First-principles data

crystal, space group, case, theory, remark, mass-weighted displacement ΔQ between the charge states (0/-1) [amu^½ Å], largest displacement of an atom between the charge states (0/-1) [Å]
monoclinic hafnium dioxide, "P2_1/c, #14", "point defect Ca_Hf, spin state with total moment 0 μB for defect charge 0 and 1 μB for defect charge -1, metastable form of the defect at charge -1", DD-r2SCAN, one charge is never the lowest (negative U), 7.18, 1.22